DFT results

With LAK on r2SCAN geometries, we obtain for an In atom (bonded to 6 O; 3.96 Å from the defect) at an O vacancy (charge 0; the missing O was bonded to 2 Ga and 1 Zn; nearest metals Ga at 1.6 Å, Ga at 1.6 Å, Zn at 2.0 Å, Zn at 3.8 Å and In at 3.8 Å) in amorphous InGaZnO4 (remark: such values missed their lab check, which had only other elements; a learned potential made the glass) a quadrupole coupling C_Q of ¹¹⁵In of -260 MHz.